Compound  System  Method  Remark  Result
surface-fluorinated monoclinic HfO2(001) bearing 7.6 bridging fluorine atoms per square nanometer  Cl atom (bonded to Hf of the surface) of reacted SiCl4 (split into Cl3Si (on Hf and O) and Cl (on Hf)), coverage 0.95 per nm²  HSE06 ΔSCF on r²SCAN+rVV10 geometries  its lab check passed, but had no case like this; one of several forms of this termination; the surface is metastable, as it has a lower form; other products may be lower  Cl 2p3/2 core-level binding energy (CLBE, from the surface's pre-adsorption vacuum level, aligned to one measured peak) 203.68 eV
hydroxylated α-Al2O3 (0001) facet with bridge-bonded OH at a surface concentration of 15.3/nm²  Cl atom (in Cl3Ta; bonded to Ta; accepting an H bond from O; one of 2 alike) of the adsorbed product of the step O-H* + O-TaCl4* → (O)2TaCl3* + HCl (earlier: TaCl5 binds at O-H and loses Cl as HCl), coverage 0.73 per nm²  r²SCAN ΔSCF on r²SCAN+rVV10 geometries  its lab check passed, but had no case like this; the product may have lower forms  Cl 2p3/2 core-level binding energy (CLBE, from the surface's pre-adsorption vacuum level, aligned to one measured peak) 202.59 eV
bare Rh(111)  Cl atom (bonded to Mo) of intact adsorbed MoCl5, coverage 1.01 per nm²  PBEsol ΔSCF on r²SCAN+rVV10 geometries  its lab check passed, but had no case like this; includes a rearrangement of the slab; a charge-transfer final state, so the main line may lie higher  Cl 2p3/2 core-level binding energy relative to EF (calibrated against one experimental peak) 197.47 eV